1. free-standing (101) slab of tetragonal (P42/nmc) ZrO2 with 6 cation layers, indexed on a 3.6 × 3.6 × 5.2 Å cell, bare, doped with 1 Ca for Zr and 1 O vacancy per 45 Å² cell, dopants in the second cation layer: PBEsol on r2SCAN+rVV10 geometries (remark: not checked against measurements) solution energy per Ca, taking up rock-salt CaO and giving off monoclinic ZrO2 -0.713 eV per Ca, change in vacuum-level discontinuity on dopant incorporation (surface near the dopants minus remote surface) -0.79 eV